DFT results

formula	symmetry	system	method	result
SnTe3	P4/mmm	-	DFT (r2SCAN)	B_0 49 GPa
Ba2SrCdTe4	Imma	Imma ordering, 62% unlike pairs	hybrid DFT (HSE06)	volume per atom 38 Å³/atom
C20H10I8O4	P-1	-	HSE06+D3(BJ)	computed band gap 2.8 eV
Rb2Ni2ZnO4	C2/c	-	DFT (r2SCAN)	largest on-site spin moment 1.590 μ_B